First-principles data

Task: estimate the r2SCAN+rVV10 result for the reaction O-SiH3* + iPrOH → O-SiH2(OiPr)* + H2 (co-reactant's ligand exchange; following O-H* + SiH3(NiPr2) → O-SiH3* + HNiPr2; the grafted Si is bonded to one O of the surface) on α-cristobalite SiO2(101) slab with 4.9 single Si–OH groups per square nanometer of surface (simulation box cross-sectional area: 1.63 nm2).
Answer: E_HOMO (slab, vs. vacuum, before reaction) -8.12 eV, E_LUMO of the slab vs. vacuum (before the step) -1.52 eV and transition-state shift in the cell's outward dipole with respect to the surface before the reaction step 0.31 e Å

Task: estimate the harmonic transition-state theory on RPBE//rev-vdW-DF2 result for the reaction BF* + H* → HF* + B* on Ir(100).
Answer: log10 of the site-normalized forward rate constant in s⁻¹ at unit coverages, 200 °C -7.7, log10 of the site-normalized forward rate constant in s⁻¹ at unit coverages, 300 °C -4.1, log10 of the site-normalized forward rate constant in s⁻¹ at unit coverages, 400 °C -1.5 and lg(k_rev/s⁻¹) at 300 °C, site-normalised, unit coverages 6.9

Q: What does optB88-vdW//rev-vdW-DF2 give for PF on Al/Ru-terminated RuAl(110) (remark: the same calculation in rev-vdW-DF2 missed its lab check)?
A: The formation energy E_f with respect to gaseous HF, PH3 and H2 is -2.31 eV.

Task: estimate the TASK result for C in place of Si close to the boundary between the SiO2 film and the 4H-SiC(11-20) substrate (at a depth of 2.1 Å in amorphous SiO2 from interface 2, 4-fold coordinated by O) (remark: one site in one model; not converged with the cell's size; the same calculation in HSE06 missed its lab check).
Answer: defect level (+2/+1) above E_V of 4H-SiC 0.05 eV

Q: What does RPBE//r2SCAN+rVV10 give for the etch step HF(g) → F (on 1 La) + H (on 1 OH), with the surface's La-O parted (HF splitting its H-F bond, starting over La and O) on hydroxylated hexagonal La2O3(0001), with 10.0 OH per nm² (simulation box with 1.20 nm² in-plane area) (remark: not checked against measurements; the surface has many forms, and lower ones may exist; the surface is metastable, as it has a lower form)?
A: The reactant adsorption energy (negative if bound) is -0.44 eV and the product energy relative to the separated reactants is -0.76 eV.

Task: estimate the r2SCAN+rVV10 with HSE06 band edges + a hydrogenic model with r2SCAN's band mass result for Be on In's site in zinc-blende InSb (F-43m) (remark: an unsure finite-size correction; spin-orbit coupling matters here, and is left out; this method missed its lab check).
Answer: charge-state transition level (0/-) referenced to the VBM 0.02 eV and charge-state transition level (0/-) under the CBM 0.34 eV

Q: What does transition-state theory with Eckart tunneling on PW6B95-D3(BJ)//ωB97X-D3(BJ) give for the gas-phase oxidative-addition pathway from PtCl2(CO) + HF to PtHCl2F(CO) (remark: the same calculation in ωB97M-V missed its lab check on rates; may be far slower at low pressure)?
A: The common logarithm of the high-pressure limiting rate coefficient in cm³ molecule⁻¹ s⁻¹ at 100 °C is -29.4, the common logarithm of the high-pressure limiting rate coefficient in cm³ molecule⁻¹ s⁻¹ at 200 °C is -25.9, the common logarithm of the high-pressure limiting rate coefficient in cm³ molecule⁻¹ s⁻¹ at 300 °C is -23.6 and the common logarithm of the high-pressure limiting rate coefficient in cm³ molecule⁻¹ s⁻¹ at 400 °C is -21.9.

Q: What does HSE06 hybrid DFT give for Si-site Ni in zircon (ZrSiO4)?
A: The nearest-neighbour Ni–O distance, charge state -2 is 1.84 Å, the off-center distance of the Ni dopant, charge state -2 is 0.11 Å, the nearest-neighbour Ni–O distance, charge state -3 is 1.90 Å and the off-center distance of the Ni dopant, charge state -3 is 0.04 Å.

Task: estimate the B3LYP-D4/C-PCM result for the aqueous cleavage of the Si-H bond of Si(SiH3)3-H (a cluster model of silicon) by OH⁻ (4 further explicit waters, etchant at 1 mol/L, associative path) (remark: this method missed its lab check).
Answer: free-energy increase ΔG at 25 °C between the two states identified by ωB97M-V as setting the barrier 86.9 kJ/mol

Q: What does DD-RSH-CAM give for interstitial Ar in wurtzite InN (P63mc) (remark: a lower state may be missing; this method missed its lab check)?
A: The single stable charge state of the dopant is 0.00 e.

Q: What does harmonic transition-state theory on rev-vdW-DF2 give for the reaction Ti(N(CH3)2)3(Cp)* → Ti(cyclo[CCHCHCHCH])(N(CH3)2)3* + H* on Si/Ti-terminated C54-TiSi2(131) (axes a < b < c) (remark: this method missed its lab check on barriers; the barrier may be too low, as DFT didn't follow the whole path)?
A: The log₁₀ of the surface reaction probability per collision from the gas phase at 300 °C is 0.0.

Task: estimate the r2SCAN meta-GGA result for a Zn atom (bonded to 4 O; 2.96 Å from the defect) at interstitial H (charge +1; as a hydroxyl; nearest metals Zn at 2.3 Å, Zn at 2.5 Å, Zn at 2.5 Å, Zn at 2.6 Å and Zn at 2.7 Å) in amorphous Ga-Zn oxide (Ga:Zn = 1:5) (remark: not checked against measurements; a learned potential made the glass; without the cell's charged background, about 0.2 eV higher per unit of positive charge; with the core hole its sign may differ).
Answer: initial-state Zn 1s binding energy relative to the average for zinc in the defect-free film 0.09 eV and initial-state Zn 1s core-level binding energy shift relative to the same atom in the defect-free structure 0.12 eV